First-principles data

HSE06 predicts that monoclinic Mg₅CdHg₂Se₈ (space group No. 8) has a hole conductivity effective mass (directional harmonic mean) of 0.340 m_e and an E_mix (ref. Cd₃HgSe₄ and Mg₃HgSe₄, both R3m) of 0.291 meV/atom.
r2SCAN gives tetragonal NaLiMnBr₄ (space group No. 82) (remark: doubtful: two programs disagree under PBEsol) a hole conductivity effective mass (directional harmonic mean) of 2.302 m_e.
LDA predicts that monoclinic Ca₄H₆BrCl (space group No. 12) has a hole conductivity effective mass (directional harmonic mean) of 0.201 m_e.
TASK predicts that SrCu2Se2 (space group P-3m1) has a hole conductivity effective mass (directional harmonic mean) of 0.413 m_e.
r²SCAN+D3(BJ) gives hexagonal TeAsCl (space group No. 186) a hole conductivity effective mass (directional harmonic mean) of 0.748 m_e.
EV93 predicts that trigonal HgZn₃S₃Te (space group No. 156) has a hole conductivity effective mass (directional harmonic mean) of 0.304 m_e.
r2SCAN gives monoclinic Rb₂TiBr₄I₂ (space group No. 12) (remark: doubtful) a hole conductivity effective mass (directional harmonic mean) of 1.397 m_e.
PBEsol predicts that monoclinic Li₃PS₃O (space group No. 8) has a hole conductivity effective mass (directional harmonic mean) of 1.217 m_e, a G_H of 16.63 GPa, a Young's modulus (Voigt–Reuss–Hill average) of 43.08 GPa, an ω_max(Γ) of the simulation cell of 901.3 1/cm, a ν (Hill average) of 0.295 and an aggregate compressional wave velocity V_P of 5.302 km/s.
r2SCAN gives tetragonal Cs₂SnCl₂I₂ (space group No. 139) a hole conductivity effective mass (directional harmonic mean) of 0.283 m_e.
MS1 predicts that a sheet of Y2CI2 (space group P-3m1) (1 layer) has a hole conductivity effective mass (directional harmonic mean) of 0.372 m_e.
r²SCAN+D3(BJ) predicts that orthorhombic Mg₃Sn₅O₈ (space group No. 35) has a hole conductivity effective mass (directional harmonic mean) of 0.541 m_e.
r2SCAN gives trigonal Sn₂BO₃Br (space group No. 150) a hole conductivity effective mass (directional harmonic mean) of 1.011 m_e.
TASK gives monoclinic CaCdC₄N₄S₄ (space group No. 5) (remark: doubtful) a hole conductivity effective mass (directional harmonic mean) of 5.381 m_e.
PBEsol gives tetragonal Ti₂RuNiSb₂ (space group No. 122) a hole conductivity effective mass (directional harmonic mean) of 0.761 m_e, a G_H of 66.47 GPa, a Young's modulus (Voigt–Reuss–Hill average) of 173.8 GPa, an elastic modulus C11 of 239.9 GPa and an elastic modulus C12 of 107.0 GPa.
r²SCAN+D3(BJ) gives monoclinic Sr₂SI₂ (space group No. 12) a hole conductivity effective mass (directional harmonic mean) of 0.709 m_e.
rVV10 gives a 2D slab of monoclinic Ge₂SnF₈ (space group No. 12) (1 layer) a hole conductivity effective mass (directional harmonic mean) of 2.389 m_e.
MVS gives monoclinic BAl₄PSb₂As₂ (space group No. 6) a hole conductivity effective mass (directional harmonic mean) of 0.239 m_e.
MS1 predicts that monoclinic NbVO₅ (space group No. 11) has a hole conductivity effective mass (directional harmonic mean) of 2.136 m_e.
HISS+SOC gives trigonal SrRhO₆I (space group No. 149) (remark: doubtful) a hole conductivity effective mass (directional harmonic mean) of 4.249 m_e.
r²SCAN+D3(BJ) predicts that tetragonal AcZnPO (space group No. 129) has a hole conductivity effective mass (directional harmonic mean) of 0.415 m_e.
r²SCAN+D3(BJ) gives rhombohedral FrKCl₂ (space group No. 166) (remark: doubtful) a hole conductivity effective mass (directional harmonic mean) of 1.561 m_e.
HLE16 predicts that Rb2SrZn2Se3S (space group Cm) (remark: doubtful) has a hole conductivity effective mass (directional harmonic mean) of 1.204 m_e.
HSE06 predicts that cubic perovskite lanthanum aluminium oxide (remark: doubtful) has a hole conductivity effective mass (directional harmonic mean) of 0.837 m_e.
rev-vdW-DF2 gives triclinic ordered P₂Se₀.₅S₂.₅ (space group No. 1) (remark: doubtful: it relaxed to a cell whose proportions differ from the given one's by over 8%) a hole conductivity effective mass (directional harmonic mean) of 1.235 m_e and an E_mix (ref. P₂S₃ and P₂Se₃, both P21/c) of 2.102 meV/atom.
LDA predicts that rhombohedral SrTl₂O₂ (space group No. 166) has a hole conductivity effective mass (directional harmonic mean) of 0.636 m_e.
PBEsol predicts that SrLaAsS (space group R3m) has a hole conductivity effective mass (directional harmonic mean) of 0.516 m_e, a G_H of 36.29 GPa, a Young's modulus (Voigt–Reuss–Hill average) of 90.14 GPa, an elastic modulus C11 of 107.7 GPa and an elastic modulus C12 of 32.15 GPa.
r2SCAN predicts that Sn2PtSe6 (space group P-31m) has a hole conductivity effective mass (directional harmonic mean) of 0.382 m_e.
AM05 gives Ca9TeSe2C9 (space group P-62m) a hole conductivity effective mass (directional harmonic mean) of 0.552 m_e.
r2SCAN gives SrCa3O12 (space group C2) a hole conductivity effective mass (directional harmonic mean) of 2.146 m_e and an E_mix (ref. SrO₃ and CaO₃, both Aea2) of 2.270 meV/atom.
PBEsol predicts that orthorhombic K₂PtIBr₃ (space group No. 38) (remark: doubtful) has a hole conductivity effective mass (directional harmonic mean) of 2.192 m_e.
r2SCAN predicts that Rb3KIn4Sb4H4 (space group R3m) (remark: doubtful) has a hole conductivity effective mass (directional harmonic mean) of 0.158 m_e.
SG4 gives Ba2Zr3O8 (space group C2/m) (remark: doubtful) a hole conductivity effective mass (directional harmonic mean) of 2.856 m_e.